First-principles data

Task: estimate the DFT (r2SCAN) result for the N-O pair (interstitial N and interstitial O) in Mo in Im-3m (108-site supercell, 2.59 Å apart, sharing 1 host neighbour, N beside 6 Mo, O beside 4 Mo) (remark: not checked against measurements; the interaction reaches far, so further shells and periodic images may matter).
Answer: Eb (positive if bound) 0.099 eV

Q: What does PBEsol on rescaled r2SCAN geometries give for the Mn-C pair (Mn on Cu's site and interstitial C) in Cu in Fm-3m (108-site supercell, 4.05 Å apart, sharing 1 host neighbour, C beside 6 Cu) (remark: not checked against measurements)?
A: The Eb (positive if bound) is 0.009 eV.

Q: What does r2SCAN+rVV10 give for single In atom on freestanding monolayer h-BN with one B vacancy (remark: this method missed its lab check)?
A: The binding energy at the most stable site, relative to the free atom (positive = bound) is 5.90 eV, the energy at the top of the pass-through barrier, relative to the atom far from the sheet is -4.71 eV, the ΔE at the most stable site vs. bulk In is -3.25 eV, the energy of the penetration transition state referenced to bulk In is -2.06 eV, the energy at the most stable site relative to an adatom on the pristine sheet is -5.58 eV and the transition-state energy for passing through the sheet, relative to an adatom on the pristine sheet is -4.38 eV.

Q: What does rev-vdW-DF2 on r2SCAN+rVV10 geometries give for one palladium atom on free-standing monolayer 1H-WSe2 with oxygen in place of one selenium of the upper face (remark: the same calculation in r2SCAN+rVV10 missed its lab check)?
A: The binding energy at the most stable site, relative to the free atom (positive = bound) is 1.97 eV, the energy at the top of the pass-through barrier, relative to the atom far from the sheet is 1.61 eV, the energy at the most stable site relative to an adatom on the pristine sheet is -0.01 eV and the transition-state energy for passing through the sheet, relative to an adatom on the pristine sheet is 3.57 eV.

Task: estimate the DFT (r2SCAN) result for the substitutional Ti-P pair (both on Al sites) in aluminum in Fm-3m (108-site supercell, 4.66 Å apart, on lattice sites 4.88 Å apart, sharing 2 host neighbours) (remark: this method missed its lab check on indium's pairs in Cu and Ag).
Answer: Eb (positive if bound) 0.040 eV

Task: estimate the RPBE on r2SCAN+rVV10 geometries result for one Li atom on free-standing pristine monolayer 1T-TiS2 (remark: the same calculation in r2SCAN+rVV10 missed its lab check).
Answer: binding energy at the most stable site, relative to the free atom (positive = bound) 3.17 eV and energy at the top of the pass-through barrier, relative to the atom far from the sheet -0.30 eV

Q: What does RPBE on r2SCAN+rVV10 geometries give for lone iridium atom on a free-standing one-layer 1H-WS2 membrane with one vacant S column (two S atoms missing) (remark: the same calculation in r2SCAN+rVV10 missed its lab check)?
A: The binding energy at the most stable site, relative to the free atom (positive = bound) is 4.32 eV, the energy at the top of the pass-through barrier, relative to the atom far from the sheet is -1.59 eV, the energy at the most stable site relative to an adatom on the pristine sheet is -2.26 eV and the transition-state energy for passing through the sheet, relative to an adatom on the pristine sheet is 0.47 eV.

Task: estimate the rev-vdW-DF2 on r2SCAN+rVV10 geometries result for one F atom on free-standing graphene with a six-atom hole (one ring) whose 6 rim atoms each carry one H (remark: barely checked against measurements).
Answer: binding energy at the most stable site (relative to the free atom, positive if bound) 2.99 eV and energy relative to ½ F2 (at its deepest site) -1.82 eV

Task: estimate the HSE06+rVV10 on r2SCAN+rVV10 geometries result for isolated silver atom on a free-standing hexagonal BN monolayer with a quadruple vacancy, formed by removing one B atom and the three atoms bonded to it (remark: the same calculation in r2SCAN+rVV10 missed its lab check).
Answer: binding energy at the most stable site, relative to the free atom (positive = bound) 0.74 eV, energy at the top of the pass-through barrier, relative to the atom far from the sheet -0.66 eV, energy at the most stable site relative to an adatom on the pristine sheet -0.56 eV and transition-state energy for passing through the sheet, relative to an adatom on the pristine sheet -0.48 eV

Q: What does RPBE on r2SCAN+rVV10 geometries give for a single K adatom on suspended graphene with a tetravacancy made by removing one C atom and its three neighbours, each of its 6 edge atoms terminated by one H (remark: the same calculation in r2SCAN+rVV10 missed its lab check)?
A: The binding energy at the most stable site, relative to the free atom (positive = bound) is 1.46 eV, the energy at the top of the pass-through barrier, relative to the atom far from the sheet is -0.01 eV, the energy at the most stable site relative to an adatom on the pristine sheet is -0.57 eV and the transition-state energy for passing through the sheet, relative to an adatom on the pristine sheet is 0.87 eV.

Q: What does RPBE on rev-vdW-DF2 geometries give for lone scandium atom on a free-standing one-layer 1H-NbS2 membrane with one vacant S column (two S atoms missing) (remark: the same calculation in r2SCAN+rVV10 missed its lab check; a lower state that displaces an atom of the sheet isn't counted; a site away from the opening is lower)?
A: The binding energy at the most stable site, relative to the free atom (positive = bound) is 5.47 eV and the energy at the most stable site relative to an adatom on the pristine sheet is 0.68 eV.

Task: estimate the rev-vdW-DF2 on r2SCAN+rVV10 geometries result for Cu on free-standing divacancy graphene (remark: the same calculation in r2SCAN+rVV10 missed its lab check).
Answer: binding energy at the most stable site, relative to the free atom (positive = bound) 4.73 eV and energy at the most stable site relative to an adatom on the pristine sheet -4.35 eV